Calculated properties

According to HSE06 on r2SCAN+rVV10 geometries, Be-substituted polar orthorhombic Hf0.5Zr0.5O2 with Be on 3.12% of cation sites and 1.56% of the O sites vacant to compensate it ((111) film at +2% biaxial strain, one quasi-random Zr16Hf15BeO63 cell, lowest unconstrained path found for polarization reversal in 32 formula units) (remark: not checked against measurements; the saddle is unconfirmed) has a switching barrier of 20.3 meV per formula unit.
According to ωB97M-V/SMD//B3LYP-D4, the aqueous wet-etch step in which two HF together break the Si-N bond of the SiCN model Si(CH3)(NH2)2-NHSiH3 (3 further explicit waters, etchant at 1 mol/L, its parts already together, an alternative to the lowest path found, associative path) (remark: this method missed its lab check; ωB97M-V's Si-N barriers are far below those from measured etch rates) has a Gibbs energy barrier at 25 °C (largest rise from the reactants or any minimum reached first) of 40.9 kJ/mol.
According to r2SCAN+rVV10, one triplet O2 molecule in amorphous GeSe2 network (at one cell's lowest site, centred 3.39 Å from the nearest atom of the undisturbed glass, closest contact O to Se 3.38 Å, at rest) (remark: a learned potential made the glass; the search can miss sites where the gas takes an electron or reacts) has a Bader charge of the molecule of -0.07 e, a share of the free molecule's spin that stays on it of 0.98, a bond length in the molecule of 1.226 Å, a largest displacement of an atom of the glass of 0.15 Å and a strain energy of the glass of 0.01 eV.
According to HSE06+D3(BJ), H at an interstitial site near the interface between the MoS2 monolayer and its amorphous Al2O3 overlayer (0.1 Å into the monolayer MoS2 from interface 2, bonded to 1 O at charge +1, bonded to 1 Al at charge -1, Fermi level at the VBM of monolayer MoS2, against H2 molecules) (remark: one site in one model; includes a wider rearrangement of the stack; its depth differs with its charge; not checked against measurements) has a formation energy (charge +1) of -3.83 eV.
According to HISS, a Ga vacancy decorated with H near the interface of a pseudomorphic Al0.25Ga0.75N layer on GaN(0001) (4.2 Å into the Al0.25Ga0.75N from interface 1, the Ga face, (0001), of GaN against Al0.25Ga0.75N) (remark: one site in one model; the same calculation in HSE06 missed its lab check) has a transition level above valence band of GaN (0/-1) of 1.71 eV and a transition level above valence band of GaN (-1/-2) of 2.16 eV.
According to HISS + one-dimensional multiphonon theory with HSE06 coupling, Sc on the Sn site (ScSn) in tetragonal rutile tin(IV) oxide (net spin 2 μB at charge +1 and 1 μB at charge 0) (remark: other routes probably dominate; such values missed their lab check badly, and real capture can be far faster) has a direct multiphonon capture cross-section at 300 K (electron capture at charge +1) of 2.1e-24 cm².
According to PBEsol ΔSCF on r2SCAN+rVV10 geometries, a surface Ti atom (bonded to 5 O, and to O of the adsorbate; 0.7 Å below the adsorbate-free surface's top heavy atom) beside intact adsorbed EtOH on bare anatase TiO2(101) (coverage 0.86 per nm²) (remark: its calibration, in a metal, may not carry over; less sure for a transition metal in a compound) has a core-level Ti 2p3/2 binding energy (from the vacuum level of the adsorbate-free surface, calibrated to one measured line) of 463.02 eV.
According to r2SCAN ΔSCF on r2SCAN+rVV10 geometries, an O atom (bonded to P of the surface; accepting an H bond from O) of reacted H2O2 (split into O (on P) and H2O (on In)) on bare InP(110) (coverage 0.68 per nm²) (remark: its lab check passed, but had no case like this; other products may be lower) has a core-level O 1s binding energy (from the vacuum level of the adsorbate-free surface, calibrated to one measured line) of 534.70 eV.
At the r2SCAN meta-GGA level, an O atom (bonded to 2 In and 2 Zn; 2.71 Å from the defect) at an O vacancy with one H 3.5 Å away (charge -1; as H on metal; the missing O was bonded to 1 In and 3 Zn; the metals nearest to the vacant site are Zn at 1.5 Å, Zn at 2.0 Å, Zn at 2.1 Å, In at 2.1 Å and In at 3.5 Å) in amorphous In-Zn oxide (In:Zn = 1:3) (remark: such values missed their lab check; a learned potential made the glass; it may ionize in a larger cell; metals trap two of the electrons, and in HSE06 such forms are almost never as stable as charge +1) shows a quadrupole coupling C_Q of ¹⁷O of -1.53 MHz and a field-gradient asymmetry η of 0.19.
At the r2SCAN+rVV10 level, one triplet O2 molecule in amorphous La2Si2O7 (at one cell's bottleneck, centred 1.75 Å from the nearest atom of the undisturbed glass, closest contact O to O 2.45 Å) (remark: not checked against measurements; a learned potential made the glass; bonds of the glass change; the search can miss sites where the gas takes an electron or reacts; the barrier is only a lower bound for its path; a lower path may be missing) shows a barrier to permeation (highest point of the easiest path through the glass, relative to the free gas) of 1.52 eV, a barrier to diffusion (highest point of the easiest path through the glass, relative to the lowest site) of 1.79 eV and a zero-point correction to the barrier to permeation of 0.04 eV.
According to G0W0@ωB97X-D3(BJ)//ωB97X-D3(BJ), gaseous Sb(NMe2) (name: (dimethylamido)antimony) (remark: not checked against measurements; a ground state's spin is unsure) has a binding energy of occupied level 1 (counted from the highest, with levels of like energy grouped) of 7.0 eV, a binding energy of occupied level 2 (counted from the highest, with levels of like energy grouped) of 8.2 eV, a binding energy of occupied level 3 (counted from the highest, with levels of like energy grouped) of 8.5 eV, a binding energy of occupied level 4 (counted from the highest, with levels of like energy grouped) of 9.6 eV, a binding energy of occupied level 5 (counted from the highest, with levels of like energy grouped) of 10.9 eV and a binding energy of occupied level 6 (counted from the highest, with levels of like energy grouped) of 11.5 eV.
According to RPA@PBEsol//r2SCAN+rVV10, the reaction O(surface) + H2S(g) → S(surface) + H2O(g) on initially bare α-Al2O3(1-102), after replacing 0.8 O per nm² by S (1.22 nm² cell) (remark: not checked against measurements) has a mean reaction energy (from zero up to this coverage) of 0.68 eV.
At the binary-encounter-Bethe (BEB) theory on G0W0 levels//ωB97X-D3(BJ) level, gaseous ZnEt(OSiH3) (name: ethyl(siloxo)zinc) (remark: not checked against measurements) shows an electron energy at the peak of the ionization cross section of 80 eV.
At the r2SCAN+rVV10 with HSE06 band edges + a hydrogenic model with r2SCAN's band mass level, a Zn interstitial (Zn_i) in rocksalt lead monoselenide (remark: a lower state may be missing; spin-orbit coupling matters here, and is left out; this method missed its lab check) shows a transition level above valence band (+2/+1) of 0.72 eV, a transition level below conduction band (+2/+1) of 0.00 eV, a transition level above valence band (+1/0) of 0.72 eV and a transition level below conduction band (+1/0) of 0.00 eV.
At the LAK on r2SCAN geometries level, Si-substituted InN (P63mc, In-site dopant fraction 6.25%, dopant concentration 2.0×10²¹ cm⁻³) (periodic array of neutral dopants, at the undoped r2SCAN lattice, no spin-orbit coupling) (remark: not checked against measurements) shows a dopant scattering potential for electrons (rms matrix element times cell volume, between states 0.55 Å⁻¹ apart and 1.44 eV from the band edge) of 34 eV Å³.
At the RPBE//rev-vdW-DF2 level, the reaction SiH2I2* → SiHI2* + H* on Si-terminated MnP-type RhSi(011) (axes b < a < c) precovered with 4.4 PF3 per nm² (1.58 nm² cell) (remark: it binds differently on the clean surface; the clean surface's value is doubtful) shows an energy of the transition state less that on the clean surface, both relative to the gas of 2.14 eV.